Computed values

Crystal  Symmetry  Case  Method  Remark  Result  experimental value
Mg2MnF6  P-31m  -  r2SCAN+rVV10  -  magnetization M 0.00 Bohr magnetons per atom  -
CsCl-type RuSi (1 0 0)  Pm3̄m, no. 221  -  r2SCAN+rVV10  -  specific surface energy 2.24 J m⁻²  -
rhombohedral Al₂S₅SeZn₃  R3, no. 146  -  r2SCAN  -  heat of formation -1.07 eV per atom  -
CdInPSe  R3m  -  HSE06  -  calculated electronic band gap 1.30 eV  -
triclinic AgO₆V₂ (0 1 1)  P1̄, no. 2  -  r2SCAN  -  specific surface energy 0.46 J m⁻²  -
orthorhombic C₂LaNaO₆  Pmc2₁, no. 26  -  r2SCAN  -  mass density 3.91 g/cm3; decomposition energy ΔE_d (compound minus competing phases) -35 meV atom⁻¹; E_coh per atom 6.04 eV per atom  -
triclinic Bi₈In₄Nb₃O₂₈Tc (0 1 1̄)  P1, no. 1  -  r2SCAN  -  specific surface energy 0.75 J m⁻²  -
monoclinic S₂SeZn₃  Cc, no. 9  Zn self-interstitial  the study of a defect in DD-RSH-CAM (with r2SCAN's lattice and size correction)  -  donor level below the CBM (DD-RSH-CAM) 0.70 eV; DD-RSH-CAM energy separation between the deepest defect level and the nearer of the VBM and CBM 0.70 eV  -
stillwellite-type BO₅PSr  -  -  an estimate of Ce³⁺'s light (r2SCAN+U ΔSCF and a learned potential's force constants, scaled to measurement)  -  estimated Ce³⁺ 5d–4f photoluminescence (PL) energy 3.90 eV  -
wurtzite AlN (101̄0)  -  -  G₀W₀@r2SCAN, with the vacuum from r2SCAN  -  depth of the G0W0 quasiparticle conduction band edge below the vacuum level 1.11 eV; G0W0 ionization potential of the most stable surface 7.48 eV  AlN (P63mc): electron affinity 1.9 eV, ionisation energy 9.5 eV (air-exposed epitaxial film, unchanged after sputter and anneal, synchrotron ARUPS)
tetragonal BeHgTe₂  I4̄2d, no. 122  -  DD-RSH-CAM with spin-orbit coupling  -  calculated electronic band gap 1.81 eV  -
orthorhombic BiIn₂S₄  Imma, no. 74  -  HSE06  -  calculated electronic band gap 0.00 eV  -
cubic C₆N₆NiPt  Fm3̄m, no. 225  -  r2SCAN  -  heat of formation 0.32 eV per atom  -
orthorhombic Mg₂S₄SeZn₃  Imm2, no. 44  -  DD-r2SCANH with spin-orbit coupling  -  excess of the smallest direct bandgap over the fundamental bandgap at the DD-r2SCANH level 0.00 eV  -
hexagonal Cu₃Pt₂Sm  P6/mmm, no. 191  -  r2SCAN  -  shear elastic modulus 60 GPa; modulus of elasticity in tension 160 GPa  -
Ti2PtAl3  Cmmm  (131) surface  r2SCAN  -  r²SCAN ΔE_ads(O) -2.942 eV  -
rhombohedral Ca₂Rh₃Zn (011̄2)  R3̄m, no. 166  -  r2SCAN  -  specific surface energy 1.36 J m⁻²  -
orthorhombic B₂Mo₂Ni (1 2 1)  Immm, no. 71  no spin  PBEsol  -  specific surface energy 3.44 J m⁻²  -
D019 Ni₃Zr (101̄0)  -  no spin  r2SCAN  -  specific surface energy 2.29 J m⁻²  -
serpentine Ge₂H₄Ni₃O₉ (112̄3)  P31m, no. 157  -  r2SCAN+U+rVV10  may be polar  specific surface energy 1.06 J m⁻²  -
monoclinic O₂Si  C2/m, no. 12  -  r2SCAN+rVV10  -  heat of formation -3.01 eV per atom  O2Si (alpha quartz, P3121): formation enthalpy -910.94 kJ/mol
LuWN3  C2/c  -  r2SCAN  -  heat of formation -1.18 eV per atom  -
orthorhombic In₂O₁₂W₃ (1 0 0)  -  -  r2SCAN  -  non-dissociative H₂ adsorption energy with the r2SCAN functional -0.17 eV  -
orthorhombic Ni₇Pt₃  Pmm2, no. 25  interstitial Ga  r2SCAN  with one Pt atom pushed out of its site  ΔV on adding one Ga atom 19.7 Å3  -